First-principles data

We ran hybrid DFT (HSE06) on potassium amide (110) (P21/m) (terminated by H over H and KN, from the bulk band edges) and found that its electron affinity χ is 0.04 eV.